Computed values

Within PBEsol on HSE06 geometries, Ag substituting for Ga in hexagonal gallium(III) nitride (charge -1, spin 1/2, about C3v symmetry, nucleus: Ga with 4 N at 1.95 to 1.96 Å, 7.3 Å from the atom with the most spin) is found to have a CQ(⁶⁹Ga) of -0.63 MHz and a local spin population from Voronoi analysis of 0.002 electrons.